[MACE-MPA-0 (machine-learned potential)] BrLaO2Pb (space group I4mm, #107): formation energy per atom = -2.43 eV atom⁻¹